Task: estimate the DFT-HSE06 result for an O atom (bonded to 2 Zr at 2.03 to 2.09 Å and 1 Hf at 2.23 Å; 2.2 Å from the defect's centre; 2.8 Å into the orthorhombic Hf0.5Zr0.5O2 from the interface) at an O vacancy (charge +2; 1.8 Å into the orthorhombic Hf0.5Zr0.5O2 from the interface) in a stack of o-phase Hf0.5Zr0.5O2(100) on an amorphous SiO2 layer (remark: one small model of the interface; the alloy is an ordered stand-in).
Answer: ground-state IAO charge of O -0.79 e

Q: What does DFT-HSE06 give for an O atom (bonded to 2 Si at 1.61 to 1.70 Å with an angle of 160°; 1.7 Å from the defect's centre; at the Si/SiO2 interface at the channel's lower face) at a Si dangling bond (backed by two Si and one O) (charge -1; 0.1 Å into the Si from the Si/SiO2 interface at the channel's lower face) in a stack of HfO2/SiO2 on Si(001) (remark: one small model of the interface)?
A: The ground-state IAO charge of O is -0.90 e.

Task: estimate the DFT-HSE06 result for an O atom (bonded to 3 Zr at 2.05 to 2.10 Å; 5.9 Å into the monoclinic ZrO2 from the interface) in a stack of monoclinic ZrO2(001) film on an amorphous SiO2 substrate (remark: one small model of the interface).
Answer: ground-state IAO charge of O -0.78 e

Q: What does DFT-HSE06 give for an O atom (bonded to 2 Si at 1.61 to 1.68 Å with an angle of 134°; 3.3 Å from the defect's centre; 0.8 Å into the amorphous SiO2 from the interface) at a Si dangling bond (backed by two Si and one Ge) (charge -1; 0.5 Å into the Si0.5Ge0.5 from the interface) in a stack of SiO2 on strained Si0.5Ge0.5(001) lattice-matched in plane to Si (remark: one small model of the interface; the alloy is an ordered stand-in)?
A: The ground-state IAO charge of O is -0.90 e.

Q: What does DFT-HSE06 give for an O atom (bonded to 2 Ge at 1.74 to 1.75 Å with an angle of 132°; 5.0 Å into the amorphous GeO2 from the interface) in a stack of nitrided GeO2 on Ge(001) (remark: one small model of the interface)?
A: The ground-state IAO charge of O is -0.84 e.

Task: estimate the DFT-HSE06 result for an O atom (bonded to 2 Si at 1.61 to 1.63 Å with an angle of 137°; 0.3 Å into the Si from the interface) in a stack of Si(001) with an overlayer of SiO2 (remark: one small model of the interface).
Answer: ground-state IAO charge of O -0.93 e

Task: estimate the HSE06 on HSE06+D3(BJ) geometries result for an O atom (bonded to 3 Hf at 2.00 to 2.11 Å; 3.8 Å from the defect's centre; 4.4 Å into the amorphous HfO2 from the interface) at an O dangling bond (backed by three Hf) (charge -1; 2.0 Å into the amorphous HfO2 from the interface) in a stack of single-layer WS2 with an amorphous HfO2 overlayer (remark: one small model of the interface).
Answer: ground-state IAO charge of O -0.72 e

Task: estimate the DFT-HSE06 result for an O atom (bonded to 4 Al at 1.78 to 2.07 Å; 4.9 Å into the amorphous Al2O3 from the interface at the Ga face (0001) of Al0.25Ga0.75N) in a stack of Al2O3/Al0.25Ga0.75N(0001) interface (remark: one small model of the interface; the glass has partly ordered).
Answer: ground-state IAO charge of O -0.87 e

Q: What does DFT-HSE06 give for an O atom (bonded to 2 Ga at 1.87 to 1.89 Å, 1 Zn at 2.13 Å and 1 In at 2.48 Å; 2.8 Å from the defect's centre; 5.0 Å into the amorphous InGa3Zn2O8 from the interface) at an O vacancy (charge +2; 2.5 Å into the amorphous InGa3Zn2O8 from the interface) in a stack of amorphous HfO2 on amorphous InGa3Zn2O8 (remark: one small model of the interface; includes a wider rearrangement of the stack)?
A: The ground-state IAO charge of O is -0.88 e.

Q: What does DFT-HSE06 give for an O atom (bonded to 2 Ga at 1.94 to 2.12 Å, 1 Zn at 2.05 Å and 1 In at 2.18 Å; 6.6 Å into the amorphous InGaZnO4 from the interface) in a stack of bilayer of a-SiO2 on top of a-InGaZnO4 (remark: one small model of the interface)?
A: The ground-state IAO charge of O is -0.89 e.

Task: estimate the DFT-HSE06 result for an O atom (bonded to 3 Hf at 2.03 to 2.11 Å; 2.6 Å from the defect's centre; 5.2 Å into the amorphous HfO2 from the interface) at an O vacancy (charge 0; 4.2 Å into the amorphous HfO2 from the interface) in a stack of Si(001) with an overlayer of HfO2 (remark: one small model of the interface).
Answer: ground-state IAO charge of O -0.73 e

Q: What does DFT-HSE06 give for an O atom (bonded to 2 Hf at 2.04 to 2.17 Å and 1 In at 2.32 Å; 0.3 Å into the amorphous In2O3 from the interface) in a stack of amorphous HfO2 on amorphous In2O3 (remark: one small model of the interface)?
A: The ground-state IAO charge of O is -0.78 e.

Task: estimate the DFT-HSE06 result for an O atom (bonded to 2 Zn at 1.99 to 2.04 Å and 2 In at 2.22 to 2.29 Å; 6.0 Å into the amorphous InGaZn4O7 from the interface) in a stack of amorphous HfO2 on amorphous InGaZn4O7 (remark: one small model of the interface).
Answer: ground-state IAO charge of O -1.12 e

Task: estimate the DFT-HSE06 result for an O atom (bonded to 1 Ga at 1.86 Å, 2 Zn at 1.95 to 2.30 Å and 1 In at 2.22 Å; 6.7 Å into the amorphous InGaZnO4 from the interface) in a stack of bilayer of a-Al2O3 on top of a-InGaZnO4 (remark: one small model of the interface).
Answer: ground-state IAO charge of O -0.97 e

Task: estimate the DFT-HSE06 result for an O atom (bonded to 3 Hf at 2.02 to 2.11 Å; 2.3 Å from the defect's centre; 1.2 Å into the amorphous HfO2 from the interface) at interstitial H (charge -1; 3.0 Å into the amorphous HfO2 from the interface) in a stack of bilayer of a-HfO2 on top of a-SiO2 (remark: one small model of the interface).
Answer: ground-state IAO charge of O -0.73 e

Task: estimate the DFT-HSE06 result for an O atom (bonded to 2 Al at 1.69 to 1.72 Å with an angle of 130°; 0.9 Å into the amorphous Al2O3 from the interface) in a stack of Ge(001) with an overlayer of Al2O3 (remark: one small model of the interface).
Answer: ground-state IAO charge of O -0.98 e

Task: estimate the DFT-HSE06 result for an O atom (bonded to 1 Si at 1.59 Å and 1 Ga at 1.79 Å with an angle of 121°; 0.7 Å into the amorphous SiO2 from the interface) in a stack of SiO2/GaN(1-100) interface (remark: one small model of the interface).
Answer: ground-state IAO charge of O -0.86 e

Q: What does DFT-HSE06 give for an O atom (bonded to 2 Si at 1.65 Å with an angle of 141°; 6.2 Å into the amorphous SiO2 from the interface at the metal face (0001) of Al0.25Ga0.75N) in a stack of SiO2 on the polar faces of Al0.25Ga0.75N (remark: one small model of the interface)?
A: The ground-state IAO charge of O is -0.91 e.

Q: What does DFT-HSE06 give for an O atom (bonded to 1 Al at 1.82 Å, 1 Ga at 1.90 Å and 1 In at 2.27 Å; bonded to the added Al; 6.5 Å into the amorphous InGaZnO4 from the interface) at Al on Ga's site with added H (charge +1; 6.1 Å into the amorphous InGaZnO4 from the interface) in a stack of bilayer of a-HfO2 on top of a-InGaZnO4 (remark: one small model of the interface)?
A: The ground-state IAO charge of O is -0.84 e.

Q: What does DFT-HSE06 give for an O atom (bonded to 3 Hf at 2.10 to 2.21 Å; 5.5 Å into the amorphous HfO2 from the interface) in a stack of HfO2 film on the In-terminated InP(001) substrate (remark: one small model of the interface)?
A: The ground-state IAO charge of O is -0.83 e.

Q: What does DFT-HSE06 give for an O atom (bonded to 2 Si at 1.58 to 1.60 Å with an angle of 149°; 4.6 Å into the amorphous Si2N2O from the interface) in a stack of Si(001) with an overlayer of Si2N2O (remark: one small model of the interface)?
A: The ground-state IAO charge of O is -0.93 e.

Task: estimate the DFT-HSE06 result for an O atom (bonded to 4 Al at 1.79 to 2.09 Å; 4.9 Å into the amorphous Al2O3 from the interface at the Ga face (0001) of GaN) in a stack of Al2O3/GaN(0001) interface (remark: one small model of the interface; the glass has partly ordered).
Answer: ground-state IAO charge of O -0.88 e

Q: What does DFT-HSE06 give for an O atom (bonded to 1 Si at 1.59 Å and 1 Al at 1.71 Å with an angle of 119°; 2.7 Å from the defect's centre; 0.4 Å into the amorphous SiO2 from the interface) at an O vacancy (charge +2; 1.2 Å into the amorphous Al2O3 from the interface) in a stack of bilayer of a-Al2O3 on top of a-SiO2 (remark: one small model of the interface; includes a wider rearrangement of the stack)?
A: The ground-state IAO charge of O is -0.96 e.

Q: What does DFT-HSE06 give for an O atom (bonded to 3 Hf at 2.06 to 2.22 Å; 1.7 Å from the defect's centre; 2.6 Å into the amorphous HfO2 from the interface) at an O vacancy (charge +2; 4.1 Å into the amorphous HfO2 from the interface) in a stack of amorphous HfO2 on amorphous Al2O3 (remark: one small model of the interface)?
A: The ground-state IAO charge of O is -0.79 e.